compound & symmetry & theory & result \\
\hline
ScTi3Ni4 & R-3m & DFT-r2SCAN & principal EFG component Vzz at the Sc site -2.59 ×10²¹ V/m²; Sc-site field-gradient asymmetry parameter 0.00; magnitude of e²qQ/h at the Sc site 13.8 MHz; max. NQR freq. (Sc) 2.96 MHz \\
CoPtF6 & R-3 & r²SCAN+U & principal EFG component Vzz at the Co site 8.88 ×10²¹ V/m²; Co-site field-gradient asymmetry parameter 0.00; magnitude of e²qQ/h at the Co site 90.1 MHz; max. NQR freq. (Co) 19.3 MHz; principal EFG component Vzz at the F site 22.1 ×10²¹ V/m²; F-site field-gradient asymmetry parameter 0.20 \\